Computed values

Calculations on a (001)-oriented surface of monoclinic Mn6N [C2/m] (top layer N, then 3 Mn) with r2SCAN yield a WF of 5.02 eV.